DFT results

Crystal, Symmetry, System, Method, Surface energy σ [J/m²]
TaRu3Al2, "P4/mmm, no. 123", "(110) face, film 6.5 angstroms in thickness", r²SCAN+SOC, 2.7